Simulation summary

| crystal | system | functional | shortest fluorine-rhodium distance [Å] | Bader charge of the F solute [e] | increase in normal expansion over the pure, solute-free grain boundary [Å] |
|---|---|---|---|---|---|
| fluorine at a Σ3 (112)[1-10] symmetrical tilt grain boundary in face-centered cubic rhodium | Rh-site substitution, solute areal density 2.83 nm⁻² | r²SCAN | 2.11 | -0.66 | -0.01 |